Q: What does DFT (r2SCAN) give for tetragonal strontium cobalt iridium oxide (Sr2CoIrO6) (I4/m, no. 87)?
A: The magnetization M is 0.60 μ_B/atom.

Task: estimate the DFT (r2SCAN) result for FrCsSe2 (Imm2).
Answer: magnetization M 0.00 μ_B/atom

Q: What does r2SCAN+U give for tetragonal FeSO4 (I-4, no. 82)?
A: The magnetization M is 0.00 μ_B/atom.

Q: What does DFT (r2SCAN) give for cubic barium magnesium selenide (BaMg15Se16) (I-43m, no. 217)?
A: The magnetization M is 0.00 μ_B/atom.

Task: estimate the DFT (r2SCAN) result for hexagonal titanium niobium boride (TiNbB4) (P6/mmm, no. 191).
Answer: magnetization M 0.00 μ_B/atom

Task: estimate the DFT (r2SCAN) result for cubic intermetallic Au3Cd (Pm-3m, no. 221).
Answer: magnetization M 0.00 μ_B/atom

Q: What does DFT (r2SCAN) give for hexagonal neodymium copper silicide (NdCuSi) (P-6m2, no. 187) (remark: 4f moments left out)?
A: The magnetization M is 0.10 μ_B/atom.

Q: What does DFT (r2SCAN) give for Na4Mn4P3N (C2/m)?
A: The magnetization M is 0.00 μ_B/atom.

Task: estimate the DFT (r2SCAN) result for cubic mercury palladium sulfide (HgPd3S4) (Pm-3n, no. 223).
Answer: magnetization M 0.00 μ_B/atom

Task: estimate the DFT (r2SCAN) result for hexagonal cerium platinum silicide (Ce2PtSi3) (P6/mmm, no. 191) (remark: the magnetic order is undecided).
Answer: magnetization M 0.32 μ_B/atom

Task: estimate the r2SCAN+D4 result for trigonal Sc2CBr2 (P-3m1, no. 164).
Answer: magnetization M 0.00 μ_B/atom

Q: What does DFT (r2SCAN) give for tetragonal beryllium phosphide (BeP2) (I4_1/amd, no. 141)?
A: The magnetization M is 0.00 μ_B/atom.